Calculated properties

(100) AuAsTe surface in C2/m, 11.9 Å slab
functional: WC
WF: 4.58 eV

(101) tetragonal IrV surface, 4.4 Å slab
functional: DFT-PBEsol
specific surface energy: 2.58 J/m²

Ge7Si6C3 in R3m
functional: DFT-PBEsol
DOS within ~0.4 eV of E_F: 0.144 states/eV per atom

Li2BaSrSb2 in P-3m1, (11-20) surface, 9.7 Å film
functional: DFT-PBEsol
ionization potential (IP): 3.34 eV

TaVGe in Pnma, Zr substituting for V, 12.5% Zr
functional: DFT-r2SCAN
length of lattice vector a: 6.648 Å
lattice parameter b: 3.459 Å
c-axis length: 8.107 Å
average nearest-neighbor distance at the 6-coordinate dopant site: 2.653 Å
change in cell volume per atom: 2.668 %

ZnPtBa in P63/mmc, neutral missing Pt atom (v_Pt), calculated in a cell of 24 atoms
functional: DFT-HSE06
DOS within ~0.4 eV of E_F: 0.387 states/eV per atom

InAg2Mg2 in P4/mbm, Ga at the In position (Ga_In), on 1 of 6 sublattice sites
functional: PET-OMAD-S (machine-learned potential)
substitutional energy: 0.28 eV

Ni2ScB in P3212, Co at the Ni position (Co_Ni), on 1 of 18 sublattice sites
functional: DFT-r2SCAN
length of lattice vector a: 4.853 Å
c-axis length: 7.073 Å
average nearest-neighbor distance at the 2-coordinate dopant site: 1.890 Å
change in cell volume per atom: -0.126 %

GaIn5P6 in Cm
functional: DFT-HSE06
calculated maximum gap around the Fermi energy: 1.429 eV
calculated HOMO-LUMO gap: 1.429 eV

VNiNa2F7 in Imma
functional: DFT-HSE06
remark: not the ground state
length of lattice vector a: 7.259 Å
lattice parameter b: 10.34 Å
c-axis length: 7.468 Å

Pd2AuBi4 in R-3m, neutral Pd-on-Au antisite, 28-atom cell, from the pure elements
functional: optPBE-vdW
remark: doubtful: it includes the strain energy of another functional's geometry
formation enthalpy: -0.35 eV

IrNaRbF6 in P312
functional: DFT-HSE06
calculated maximum gap around the Fermi energy: 2.676 eV
calculated HOMO-LUMO gap: 2.145 eV
largest on-site spin moment: 0.641 μB

Cr16V3Ti5 in P-43m
functional: MACE-MPA-0 (machine-learned potential)
polycrystalline shear wave velocity: 3.006 km s⁻¹
Debye temperature Θ_D from the average sound velocity: 426.1 K

V2AgLi5S6Se2 in Cm
functional: DFT-HSE06
conduction-band effective mass: 2.32 m_0

In5PdY3 in P31m, neutral Pd self-interstitial (Pd_i), calculated in a cell of 27 atoms
functional: DFT-r2SCAN
largest displacement magnitude among host-lattice atoms: 2.575 Å

W3MoCr2 in P4/mmm, (101) surface, 8.7 Å film
functional: MACE-MPA-0 (machine-learned potential)
specific surface energy: 3.46 J/m²